First-principles data

When In₂Pb₂Po₂S₃ (No. 164) is calculated with BEEF-vdW, the average volume per atom is 30.4 A^3/atom. When In2AlGaSe6 (P1) (+2.25% uniaxial strain along [001], other dimensions held) is calculated with DFT-HSE06, the average nearest-neighbor distance is 2.416 Å, the shortest Se nearest-neighbour distance is 2.323 Å and the longest Se–X distance (X = first-shell neighbor) is 2.657 Å. When Al₄NSb₃ (No. 8) is calculated with TASK, the DOS within ~0.2 eV of EF is 0.036 states/eV per atom. When AgHSeZn (No. 166) is calculated with DFT-r2SCAN, the E_f is -0.11 eV atom⁻¹.